First-principles data

Formula, Space group, System, Theory, Remark, Result
ZrN, Fm-3m, "Pd diffusion by exchange with a vacancy, on N's site, paired with a vacancy of N", RPBE on r²SCAN geometries, not checked against measurements; activation energies built on it missed their lab check, migration barrier (in all three dimensions) 3.12 eV; top of the highest hop in which the guest moves (above the lowest guest-vacancy pair) 2.36 eV
NH3* → NH2* + H* on Mo(110) precovered with 3.6 PF3/nm², -, 1.12 nm² cell, optB88-vdW//rev-vdW-DF2, not checked against measurements, reaction energy (each species adsorbed separately) -0.61 eV
Si30C10O55H30 model of organosilicate glass (SiCOH) with a methyl-to-silicon ratio of 1:3, -, "reaction Si-O + H2S → Si-SH + H-O of one molecule with one Si-O bond, at one 1.62 Å bond picked for a low transition state, with the attacked Si bonded to 4 O, and the leaving O to 2 Si at an angle of 122° to the bond, at the transition state", r²SCAN+rVV10, the glass is a bond-switching model, Bader charge of the attacked Si 3.16 e; Bader charge of the leaving O -1.54 e; Bader charge of the molecule's S -0.42 e; Bader charge of the transferred H 0.43 e
bare α-Al2O3(0001), -, "reaction SiH3* → SiH2* + H* (further dissociation; following SiH3(NiPr2) → SiH3* + NiPr2*; the grafted Si is bonded to one O of the surface), 1.37 nm² cell", r²SCAN+rVV10, -, Bader charge of the reacting O atom at the transition state -1.69 e; Bader charge of the reacting Al atom at the transition state 2.55 e; Bader charge of the reacting Si atom at the transition state 2.92 e; Bader charge of the reacting H atom at the transition state -0.77 e
clean NiSi(010) slab (Miller indices referred to the Pnma cell with b shortest), -, "surface Si atom (bonded to 4 Ni and Si, and to O of the adsorbate; 0.1 Å above the adsorbate-free surface's top heavy atom; one of 2 alike) beside intact adsorbed Ti(OiPr)4, coverage 0.44 per nm²", r²SCAN ΔSCF on r²SCAN+rVV10 geometries, "its lab check passed, but had no case like this; the thin slab distorts; the surface is metastable, as it has a lower form; partly dissociated, with a bond stretched by over 18%", "core-level Si 2p3/2 binding energy (from the Fermi level, calibrated to one measured line) 99.98 eV; core-level Si 2p3/2 binding-energy shift (relative to the substrate's own line) 0.42 eV; initial-state part of the Si 2p3/2 shift (relative to the substrate's own line) 0.26 eV; final-state (screening) part of the Si 2p3/2 shift (relative to the substrate's own line) 0.16 eV"
otherwise Cl-covered Ge(001) with a (2×1) reconstruction, -, "reaction I* + H* → HI(g) (recombinative desorption) at the two atoms of one dimer (Ge-I and Ge-H), 2.56 nm² cell", r²SCAN+rVV10, the saddle covers only part of the step, I-H distance at the transition state (a bond that the reaction forms) 1.68 Å; Ge-H distance at the transition state (a bond that the reaction breaks) 2.49 Å; Ge-I distance at the transition state (a bond that the reaction breaks) 2.80 Å; lower bound on the transition state's imaginary frequency 85 cm-1
"antimony-doped diamond (Fd-3m, 0.781% of C sites substituted, 1.4×10²¹ cm⁻³)", -, "periodic array of neutral dopants, at the undoped r2SCAN lattice, no spin-orbit coupling", TASK on r²SCAN geometries, not checked against measurements, shift of the valence band edge on doping (aligned at the host's cores) 0.070 eV; spectral weight kept by the valence band edge 94 %; share of the valence band edge on Sb 4.0 %; shift of the conduction band edge on doping (aligned at the host's cores) -0.108 eV; spectral weight kept by the conduction band edge 96 %; share of the conduction band edge on Sb 6.8 %
HfO2, Pca21, "Sc on Hf's site next to Ta on Hf's site, charge -1, spin 1/2, about C1 symmetry, nucleus: Sc with 7 O at 2.12 to 2.34 Å, part of the defect, 3.67 Å from the atom with the most spin", DD-PBE0 on HSE06 geometries, transition-metal guests' couplings missed their lab check; the electron may be partly the host's own, isotropic ⁴⁵Sc hyperfine coupling a 0.42 MHz; axial ⁴⁵Sc hyperfine coupling b (A∥ = a + 2b) 0.41 MHz
Ga-Zn-O in the amorphous phase (Ga:Zn at. ratio 1:2), -, "Zn atom (bonded to 4 O at 1.94 to 2.02 Å) (the higher in coupling of 2 such), defect-free, quenched sample 7", HSE06 on r²SCAN geometries, such values missed their lab check; a learned potential made the glass, quadrupole coupling C_Q of ⁶⁷Zn 26.0 MHz
wurtzite GaN, P63mc, "Nb on Ga's site, charge 0, spin 1, about C3v symmetry, nucleus: Ga with 4 N at 1.93 to 1.95 Å, 3.24 Å from the atom with the most spin, mean of 6 alike", HSE06, the isotropic part lacks core polarization, isotropic ⁶⁹Ga hyperfine coupling a 49.7 MHz; axial ⁶⁹Ga hyperfine coupling b (A∥ = a + 2b) 1.76 MHz
H_i near the o-HfO2(100)/a-SiO2 interface, -, "3.5 Å into the orthorhombic HfO2 from interface 1, bonded to 1 O at charge +1, bonded to 3 Hf at charge -1", TASK, "one site in one model; a metastable level in HSE06; the H stays a proton, with its electrons on the stack's own atoms; the same calculation in HSE06 missed its lab check", transition level above valence band of orthorhombic HfO2 (+1/0) 5.21 eV; transition level above valence band of orthorhombic HfO2 (0/-1) 1.80 eV
gaseous Se(NHMe)(NEtMe), -, name: (ethylmethylamido)(methylamido)selenium, ωB97M-V//ωB97X-D3(BJ), -, N 2p share of the orbital emptied by vertical ionization 54 %; Se 4p share of the orbital emptied by vertical ionization 30 %; H 1s share of the orbital emptied by vertical ionization 11 %; root-mean-square radius of the orbital emptied by vertical ionization 1.9 Å
SiO2 on Si0.75Ge0.25(001) strained to the silicon lattice, -, "Si dangling bond (backed by two Si and one Ge, a model of the Pb1 centre) with added Br near the interface, 1.0 Å into the Si0.75Ge0.25 from interface 1", HISS, one site in one model; shallow levels aren't counted; a lower structure may be missing; its depth differs with its charge, stable charge across the gap of Si0.75Ge0.25 0.00 e
the reaction Ti(CH3CH(CH3)O)4* → Ti(CH3CH(CH3)O)3* + CH3CH(CH3)O* on Si/Ti-terminated Ti5Si3(0001), -, -, harmonic transition-state theory on r²SCAN+rVV10//rev-vdW-DF2, "the same calculation in rev-vdW-DF2 missed its lab check on barriers; run without spin, with rev-vdW-DF2's change with spin added; the program warned about an electronic state", "log10 of the forward rate constant in s⁻¹ (200 °C) 8.5; log10 of the forward rate constant in s⁻¹ (300 °C) 9.3; log10 of the forward rate constant in s⁻¹ (400 °C) 9.8; log10 of the backward rate constant in s⁻¹ (300 °C, per site at unit coverages) -6.6; log10 of the reaction probability per collision from the gas (300 °C) 0.0"
H at an interstitial site in a-SnO2, -, 156-atom sample no. 6, HSE06 + transition-state theory with r²SCAN prefactors, "a learned potential made the glass; the activation energy is too high, to judge by measurements on In-Ga-Zn oxides", "log10 of the defect's diffusivity in cm²/s (charge +1, at 100 °C) -19.5; log10 of the defect's diffusivity in cm²/s (charge +1, at 200 °C) -15.7; log10 of the defect's diffusivity in cm²/s (charge +1, at 300 °C) -13.3; log10 of the defect's diffusivity in cm²/s (charge +1, at 400 °C) -11.6"
a-Ga2O3, -, "O atom (bonded to 3 Ga; 3.08 Å from the defect) (the higher in shift of 2 such) at interstitial H (charge -1; as a hydroxyl; nearest metals Ga at 2.4 Å, Ga at 2.6 Å, Ga at 2.6 Å, Ga at 2.7 Å and Ga at 2.8 Å)", r2SCAN, "not checked against measurements; a learned potential made the glass; metals trap two of the electrons; includes a lasting rearrangement of the glass; without the cell's charged background, about 0.2 eV higher per unit of positive charge; with the core hole its sign may differ", initial-state O 1s binding-energy shift (relative to its element's mean in the defect-free film) 0.12 eV; initial-state O 1s binding-energy shift (relative to the same atom without the defect) 0.32 eV